Computed values

bare TiN (100) substrate, surface Ti atom (bonded to 5 N, and to F of the adsorbate; 0.2 Å above the adsorbate-free surface's top heavy atom) beside the adsorbed product of the step MoF6 → MoF5* + F*, at a coverage of 0.86/nm² / PBEsol ΔSCF on r²SCAN+rVV10 geometries (remark: its lab check passed, but had no case like this; the program warned about the relaxation's electronic state; may be in another magnetic state; the product may have lower forms; may include a change of magnetic state) / ΔBE(Ti 2p3/2) vs. the substrate peak 0.44 eV
a-Si3N4 with 4.3 NH2/nm² and 4.3 NH/nm², reaction N-H* + MoO2Cl2 → N-MoO2Cl* + HCl at a full inhibitor layer of butyltrihydroxysilane (bound by Si(nBu)(OH)3 + NH2* → SiC4H11O3* + NH3; 3.4 per nm²), in-plane cell area 1.16 nm² / optB88-vdW//r²SCAN+rVV10 (remark: not checked against measurements; its edge-sharing tetrahedra may be unusually reactive; one patch of a glass that a learned potential made; other bonds change too; the separated products may be too high; the slab has a lower form) / ΔE_r for non-interacting reactants going to non-interacting products 1.54 eV
reaction TiF* + H* → Ti* + HF* on Al-terminated γ-TiAl(110) / rev-vdW-DF2 (remark: this method missed its lab check; the saddle is only one stage's, and another may be higher; DFT didn't follow the whole path; the top lies below the separated reactants or products) / activation energy relative to the separately adsorbed reactants 2.48 eV
InGaZnO4 (amorphous, quench rate = 270 K/ps), Zn atom (bonded to 4 O; 3.95 Å from the defect) at an O vacancy holding one H (charge -1; as H on metal; the missing O was bonded to 2 In and 1 Ga; nearest metals Zn at 1.7 Å, In at 2.0 Å, In at 2.5 Å, Zn at 3.0 Å and Ga at 3.5 Å) / LAK on r²SCAN geometries (remark: such values missed their lab check; a learned potential made the glass; it may ionize in a larger cell; metals trap two of the electrons, and in HSE06 such forms are almost never as stable as charge +1) / C_Q(⁶⁷Zn) 28.2 MHz
Si(100) (2×1) reconstructed surface with every dimer atom capped by one H, BCl3 adsorbed, 1.18 nm² periodic slab, gas held at 10 Pa / transition-state theory on HSE06-D3(BJ)//r²SCAN+rVV10 (remark: not checked against measurements) / common logarithm of the fraction of sites occupied by the intact molecule at equilibrium at 250 °C, disregarding reactions -8.6
Bi/1H-TaS2 free-standing monolayer with one S2 double vacancy, both S atoms of a column removed (one Bi atom) / r²SCAN+rVV10 on rev-vdW-DF2 geometries (remark: not checked against measurements; noisy, as this method makes the sheet falsely magnetic) / energy barrier for passing through the monolayer from the landing site 1.84 eV
Si-terminated PtSi(011) with one Pt atom 4.0 Å below the surface replaced by Ga, indexed with b < a < c / r²SCAN+rVV10 on rescaled rev-vdW-DF2 geometries (remark: the same calculation in rev-vdW-DF2 missed its lab check on pure metals) / substitution energy of Ga for Pt (Ga referenced to gas-phase GaH3 minus 3/2 H2, Pt to solid Pt) 1.22 eV
ordered In0.75Al0.25As (No. 215), hafnium at the indium position, alloy with ordered site occupancies, growth conditions best suited to forming the defect, μ_Hf − μ_Hf(elemental) = -1.63 eV, μ_In − μ_In(elemental) = 0 eV / r²SCAN+rVV10 with HSE06 band edges (remark: not checked against measurements) / E_f(q = +1, E_F = E_VBM) 0.87 eV / defect formation energy with E_F halfway between the VBM and CBM 1.39 eV
CH3Cl adsorbed on the nitrogen-terminated (10-11) face of epsilon-phase TaN / detailed balance with unit sticking on r²SCAN+rVV10//rev-vdW-DF2 (remark: the same calculation in rev-vdW-DF2 missed its lab check on binding energies) / log10 of the desorption rate constant in s⁻¹ at 200 °C 2.6 / log10 of the desorption rate constant in s⁻¹ at 300 °C 4.7 / log10 of the desorption rate constant in s⁻¹ at 400 °C 6.2
scandium trialuminide (Al3Sc) (No. 221), L12 structure, in shear on (111) along [11-2], other stresses relaxed / RPBE / true stress in shear at 17.5% strain 5.76 GPa / true stress in shear at 21% strain 5.93 GPa / true stress in shear at 22.8% strain 5.82 GPa / true stress in shear at 24.5% strain 5.43 GPa
bilayer of GaSe-type In2SSe (Se-In-In-S from the bottom) on InSe in AbbA AbbA stacking, stacking listed bottom to top, anions in uppercase, layers strained to a common in-plane lattice constant / r²SCAN+rVV10 (remark: not checked against measurements) / ΔE vs. AbbA BccB stacking 81.85 meV per unit cell / interlayer separation measured between the facing planes of atoms 3.871 angstrom / electrostatic potential difference (vacuum above minus vacuum below) -174.2 mV
hydrogen interstitial in an amorphous HfO2 capacitor stack with W(110) electrodes, 8.7 Å from the electrode's outer plane at interface 1, in the amorphous HfO2, 8.8×10¹³ per cm² / DFT (r2SCAN) (remark: one site in one model) / defect charge state q at the Fermi level of the electrode -1 e / Bader electrons gained by the electrode from the defect -0.31 / net atomic charge of H from Bader analysis -0.55 e / d(H–Hf), shortest bond of the H atom 1.92 angstrom
t-phase HfO2 (P42/nmc) with 3.12% Ba (cation-site basis) and 1.56% compensating O vacancies (O-site basis), coherent with the (111) plane of the polar phase at +3% biaxial strain, in its own most stable orientation, one SQS supercell (Hf31BaO63) / DFT (LDA) (remark: the same calculation in r2SCAN+rVV10 missed its lab check; the tetragonal cell is distorted, and is tetragonal only on average) / mean static relative permittivity at constant strain 27.9 / static relative permittivity perpendicular to the film plane, strain held fixed, 4-fold axis inclined about 55° to the normal 22.5 / smallest principal component of the clamped static dielectric tensor 20.1 / intermediate principal clamped static permittivity ε^S 28.9 / largest principal low-frequency dielectric constant, clamped (fixed strain) 34.7
[Ag(C6H5N3)(H2O)3]⁺(aq), roughly tetrahedral, singlet, ligand bound by 1 ring N, protonated at ring N; ligand, in any protonation state: benzotriazole / B3LYP-D4/C-PCM with no outer waters (remark: a structure keeps a stray imaginary mode) / largest harmonic wavenumber 3838 1/cm
monoclinic (P21/c) ZrO2 with Al on 6.25% of the cation sites and compensating vacancies on 1.56% of the O sites, stress-free, one quasi-random Zr30Al2O63 cell / r²SCAN+rVV10 / average Bader charge of Al 2.59 e / average Bader charge of Zr 2.68 e / average Bader charge of O -1.36 e
Ga-Zn-O in the amorphous phase (Ga:Zn at. ratio 2:1), Zn atom (bonded to 5 O at 2.03 to 2.26 Å), sample 2, generated by quenching, no defect introduced / r²SCAN with semicore states (remark: such values missed their lab check; a learned potential made the glass) / C_Q(⁶⁷Zn) 15.3 MHz
elementary step SiHBr2* + * → SiBr2* + H* on NbSi2(10-12) with Si termination / r²SCAN+rVV10//rev-vdW-DF2 (remark: the same calculation in rev-vdW-DF2 missed its lab check) / reaction barrier measured from the adsorbed reactant 0.20 eV
substitutional Ru on the Al site at the Σ3 (112)[1-10] symmetric tilt grain boundary of CsCl-type NiAl, one segregated atom for every 0.80 nm² of boundary / DFT (PBEsol) (remark: not checked against measurements; a lower, rearranged form isn't counted) / segregation energy at the most stable site, relative to a substitutional site in bulk NiAl (negative = favorable segregation) -0.49 eV
rutile cell of 8 TiO2 formula units with 1 Ti replaced with Al and 1 H inserted interstitially, (110) film, +2% biaxial misfit strain, most stable of the configurations tested, P1 phase, ideal rutile frame with a ≤ b / DFT (PBEsol) (remark: not checked against measurements; undoped rutile TiO2 comes out much too soft; includes local shifts around the defects) / mean polar off-centring of titanium along the a axis 0.039 angstrom / site-averaged Ti polar displacement δ_b 0.044 angstrom / average polar displacement of Ti along c 0.106 angstrom
bixbyite In2O3 (Ia-3), F on O's site next to interstitial F, charge 0, atom: In with 5 O at 2.14 to 2.25 Å and 2 F at 2.17 to 2.20 Å, 2.2 Å from the defect / DFT (r2SCAN) / ground-state Bader charge of In 2.00 e / Bader charge difference Δq of In (defective minus pristine crystal) 0.07 e
amorphous In-Ga-Zn oxide (In:Ga:Zn = 1:1:2), Zn atom (bonded to 4 O; 2.83 Å from the defect) at interstitial H (charge +1; as a hydroxyl; nearest metals Ga at 2.4 Å, Zn at 2.6 Å, Zn at 2.8 Å, Ga at 2.8 Å and In at 3.0 Å) / HSE06 on r²SCAN geometries (remark: such values missed their lab check; a learned potential made the glass) / C_Q(⁶⁷Zn) 20.0 MHz
free-standing α-Ga2O3(01-12) slab (corundum, R-3c) with 4 cation layers, Miller indices referred to a 5.0 × 5.0 × 13.4 Å cell, clean surface / one-shot HSE06 on r²SCAN+rVV10 orbitals and geometries (remark: not checked against measurements) / surface energy (mean of both faces) 1.36 J/m^2 / energy relative to the bulk β (C2/m) phase 635.0 meV per cation / energy of the crystal that it was cut from relative to the bulk β (C2/m) phase 72.4 meV per cation
an O vacancy near the interface of amorphous Al2O3 on amorphous InGaZnO4, 5.1 Å into the amorphous Al2O3 from interface 2, at a site bonded to 3 Al / DFT (r2SCAN) (remark: one site in one model; includes a wider rearrangement of the stack; not converged with the cell's size; a lower structure may be missing; the same calculation in HSE06 missed its lab check) / effective correlation energy U (negative for negative-U behavior), charge state +1 -1.75 eV
the gas-phase reaction CoI2 → CoI + I / ωB97M(2)//PBE0-D3(BJ) (remark: not checked against measurements; spin-orbit coupling is treated only roughly) / reaction enthalpy at 298 K 275.4 kJ/mol
uncoated Cu2O(111) substrate, ordered monolayer of the phosphonic acid C12H11O3P (R-PO(OH)2 → RPO3H* + H*, R = biphenyl-4-yl, H* on a surface anion), 3-molecule cell, 4.84 molecules/nm² / rev-vdW-DF2 (remark: this kind of calculation missed its lab check; such changes were mostly too negative; a non-stoichiometric surface may be more stable; not every molecule is bonded to the surface; protons moved, so the layer isn't quite the equation's product; includes a rearrangement of the surface) / work function shift ΔΦ on coating (vacuum-level step, excluding band bending) -1.49 eV
Si2Cl6_ads → 2 SiCl3_ads on IrSi(011) (Si-term., b < a < c) / harmonic transition-state theory on optB88-vdW//rev-vdW-DF2 (remark: the same calculation in rev-vdW-DF2 missed its lab check on barriers; only an estimate, as no saddle converged) / log10(k_f/s⁻¹) at 200 °C 3.8 / log10(k_f/s⁻¹) at 300 °C 5.3 / log10(k_f/s⁻¹) at 400 °C 6.4 / log10 of the reverse rate constant in s⁻¹ at 300 °C, per site at unit coverages -14.5 / log10 of the reactive sticking probability at 300 °C -5.7
MnP-type nickel monosilicide (No. 62), germanium at the silicon position neighboring a silicon-site vacancy, in the most stable geometry along its diffusion pathway / RPBE (remark: a rival form or path lies close; not checked against measurements) / relaxation volume ΔV_rel -1.1 Å³
4H-SiC(0001), with one OH on each top Si atom, Al atom (bonded to 3 C, and to O of the surface) of intact adsorbed AlEt3, coverage 1.02 per nm² / HSE06 ΔSCF on r²SCAN+rVV10 geometries (remark: its lab check passed, but had no case like this; an idealized termination; its calibration, in a metal, may not carry over) / BE(Al 2p3/2) relative to E_vac of the surface prior to adsorption (single-line experimental calibration) 76.93 eV
two-atom system of uncharged Ne and Al in free space, most stable electronic state found / scalar-relativistic r²SCAN / energy of the HOMO with the atoms 2.6 Å apart -3.24 eV / energy of the HOMO with the atoms 2.8 Å apart -3.27 eV / energy of the HOMO with the atoms 3 Å apart -3.29 eV
aqueous reaction HOOCCOOH + Zn(OH)(OSn(OH)3)(H2O)2 → Zn(OH)(OC(O)(C(O)(OH)))(H2O)2 + Sn(OH)4, 1 molar in pure water, molecules treated as undissociated, explicit solvent omitted / LC-ωPBE-D3(BJ)/SMD//B3LYP-D4 (remark: checked against only a few measurements) / ΔG of reaction (25 °C) -76.8 kJ/mol
bare wz-ZnO(10-10) slab, etch step CH3F(g) → CH3 (on 1 O) + F (on 2 Zn) (CH3F breaking its C-F bond), A_cell = 1.34 nm² / r²SCAN+rVV10 (remark: charges from the smooth valence density) / q_Bader(TS) summed over the atoms from the gas -0.16 e / total Bader charge Q of the gas-derived atoms in the adsorbed-product structure -0.21 e
the reaction CHNH2* → CHNH* + H* on Si/Ti-terminated C54-TiSi2(131) (axes a < b < c) / r²SCAN+rVV10//rev-vdW-DF2 (remark: the same calculation in rev-vdW-DF2 missed its lab check) / reaction barrier measured from the adsorbed reactant 1.10 eV